crystal, space group, method, shortest Ge–As bond length [angstrom], shortest Na–As bond length [angstrom], shortest Ca–As bond length [angstrom]
Ca2Na4GeAs4, Cc, r2SCAN+rVV10, 2.42, 2.84, 2.98